compound & space group & case & functional & remark & result & experimental value \\
\hline
SnPt2Se6 & C2/m & sheet, 1 layer & DFT-LDA & - & CBM depth below vacuum 4.6 eV & - \\
GaAl2PAs2 & Imm2 & (010) surface, 18.0 Å film & DFT (PBE) & - & CBM depth below vacuum 4.2 eV & - \\
gamma-GaSe & No. 160 & neutral antisite Se on the Ga sublattice (Se$_\text{Ga}$) (site 2 of 2), cell size N$_{atoms}$ = 28 & PBE+D3(BJ) & - & average nearest-neighbor outward relaxation at the defect site 0.208 Å; maximum displacement of a host atom from its unrelaxed position 0.254 Å & - \\
YSb & - & (001) film, about 12 Å thick, with Lu for the outermost Y & DFT (PBEsol) & - & mean nearest-neighbour distance 2.995 Å; z$_{max}$ − z$_{min}$ of the atomic positions 9.398 Å; nearest-neighbour distance from a substitution site to the rest of the slab 2.925 Å & - \\
GeSSe & P3m1 & sheet, 3 layers & PBEsol0 & doubtful: the step to a band edge, which was taken from another method's bands, may not hold here & computed band gap 0.9 eV & - \\
Cs$_{2}$MnHF$_{5}$ & No. 107 & - & DFT (PBEsol) & - & density ρ 4.018 g/cm³; mean nearest-neighbour distance 2.060 Å; length of lattice vector a 6.284 Å; c-axis length 8.724 Å; ⟨d$_{NN}$⟩ for F 1.835 Å; ⟨d$_{NN}$⟩ for H 1.580 Å & - \\
B3 ZnO(110) slab & - & 11.3 Å thick layer & DFT-LDA & - & computed minimum direct energy gap 1.059 eV & bulk ZnO (zinc blende, F-43m): band gap = 3.27 eV \\
Li$_{2}$SnN$_{2}$ & No. 164 & - & DFT (PBEsol) & - & length of lattice vector a 3.257 Å; c-axis length 5.441 Å; density ρ 5.336 g/cm³; mean nearest-neighbour distance 2.093 Å; shortest interatomic distance 2.054 Å & - \\
CdSn$_{3}$O$_{4}$ & - & Sn-site Ag (Ag$_\text{Sn}$) (site 2 of 2) in a sheet, 16.7% Ag substitution & PBE+D3 & doubtful & vacuum work function 4.9 eV & - \\
Ca$_{4}$SiBr$_{4}$ & No. 215 & - & DFT-LDA & - & enthalpy of formation -1.5 eV atom⁻¹ & - \\
Ca$_{2}$Ni$_{6}$P$_{5}$ & No. 139 & P-site As (As$_\text{P}$) (site 1 of 3), 10% As substitution & DFT (PBEsol) & - & density of states N(E) averaged over approximately E$_{F}$ ± 0.4 eV 0.554 states/eV per atom & - \\
Fe3Al & Fm-3m & In substituting for Al, 1 in 8 & DFT (PBE) & - & density of states N(E) averaged over approximately E$_{F}$ ± 0.4 eV 0.956 states/eV per atom; spin polarization near the Fermi level -38.53 %; total magnetization of the cell 48.23 μB; largest single-site spin moment (m$_{max}$) 2.414 μB & - \\